Simulation summary

According to HSE06 hybrid DFT, Na2LiSb in No. 216 has a computed energy band gap of 1.24 eV.
According to MN12-SX, ordered HgSe0.5Te0.5 in No. 31 has a computed energy band gap of 0.00 eV.
At the SG4 level, CsHg4P2As in No. 123 shows a computed energy band gap of 0.00 eV.
At the HSE06 hybrid DFT level, RbTcF6 in No. 225 (+3% (110) biaxial strain) (remark: doubtful) shows a computed energy band gap of 2.15 eV.
According to mBJ, HSbS2 in No. 12 (+0.8% (010) biaxial strain) has a computed energy band gap of 1.82 eV.
At the DSH level, KLiSe in P-6m2 shows a computed energy band gap of 4.06 eV.
At the WC level, ordered Sc0.5Ga0.5N in No. 166 (under uniaxial strain of +2.4% in the [11-20] direction) shows a computed energy band gap of 1.34 eV.
According to DD-RSH-CAM, scheelite-type SrMoO4 (+1.5% (100) biaxial strain) has a computed energy band gap of 7.07 eV.
At the DD-r2SCANH level, ordered Hf0.5Zr0.5O2 in No. 31 (under uniaxial strain of +3% in the [100] direction) shows a computed energy band gap of 5.47 eV.
According to r2SCAN meta-GGA, CaMgTe2 in Cmcm has a computed energy band gap of 2.15 eV.
At the DFT (PBEsol) level, CaPtGe in No. 44 (at 3 gigapascals) shows a computed energy band gap of 0.00 eV.
According to HISS, MgZrIrIn in No. 216 (under uniaxial strain of -1.5% in the [110] direction) has a computed energy band gap of 1.17 eV.